## Ca4BiAsI2 (R-3m, No. 166)
GGA-PBEsol results
ΔH_f: -1.28 eV per atom

## ThGeTe (P4/nmm, No. 129)
r²SCAN+rVV10 results
average volume per atom: 27.2 Å3/atom